DFT results

transition-state theory on r2SCAN+rVV10 (no better than guessing on published processes) gives the initial uptake of MoOF4 after the inhibitor aniline (100 Pa; a full layer wherever it stays) on bare Mo(110) vs. a-SiO₂ (4.1 OH/nm²) (precursor partial pressure 10 Pa) (remark: this method missed its lab check on sticking probabilities; first steps on ideal surfaces, not a film's selectivity; one patch of a glass that a learned potential made; the slab has a lower form; this approach missed its lab check on selectivity) a decadic logarithm of the uptake rate ratio r(Mo(110))/r(SiO₂) at 250 °C of 0.0.